Formula; Symmetry; System; Theory; Remark; Result
Ti4IrCo; P4/mmm; Hf_Ti (next to 4 Co, 1 Ir and 9 Ti), 1 in 16; hybrid DFT (HSE06); -; substitutional energy 0.33 eV
ordered InAs0.8Sb0.2; Imm2; (100) surface, 4.4 Å film; hybrid DFT (HSE06); -; calculated band gap E_g 2.06 eV
D019 WIr3; -; Pt_Ir, 1 in 18; DFT (PBEsol); -; density of electronic states g(E) within roughly 0.4 eV on either side of the Fermi level 0.587 states/eV per atom
Y8Si5As; I-4; neutral Y vacancy (site 2 of 2), 28-atom cell; r2SCAN+SOC; -; density of electronic states g(E) within roughly 0.4 eV on either side of the Fermi level 0.346 states/eV per atom
Sc4TiN4; I4/m; La substituting for Sc, 1 in 16; DFT (r2SCAN); -; density of electronic states g(E) within roughly 0.4 eV on either side of the Fermi level 0.426 states/eV per atom
K4ZnSb2; R-3m; (10-10) surface, 5.1 Å film; PET-OMat-S+D3(BJ) (machine-learned potential); -; surface energy σ 0.33 J/m2
beta-BiFeO3; Pnma; -; hybrid DFT (HSE06); not the ground state; calculated band gap E_g 2.13 eV
hcp Ag; P63/mmc; -; optB88-vdW; -; density of electronic states g(E) within roughly 0.4 eV on either side of the Fermi level 0.288 states/eV per atom
PbRu2O6; P-31m; (10-11) surface, 13.4 Å film; r2SCAN+rVV10; -; workfunction 5.76 eV
double perovskite Ca3TeO6; -; Ag_Ca (6-fold site), 1 in 12; DFT (r2SCAN); -; "total spin moment per cell 1 μ_B; largest on-site spin moment 0.447 μ_B"
Ag9Zn2Al; P4/mmm; neutral V_Ag (site 3 of 4), 24-atom cell, from the pure elements; MACE-MPA-0 (machine-learned potential); -; E_form 0.70 eV
YZnGa2; P4/mmm; neutral Y_i, 32-atom cell; DFT (LDA); -; density of electronic states g(E) within roughly 0.4 eV on either side of the Fermi level 0.461 states/eV per atom